At the PET-OMat-S (machine-learned potential) level, Ta₃V₃C₄ [P3̄m1] (under 5 GPa) shows an average volume per atom of 12 Å^3/atom.
At the PBE level, Zn₂MgS₂Se [P3m1] (biaxially strained by +3% in the (0001) plane) shows a low-frequency dielectric constant of 10.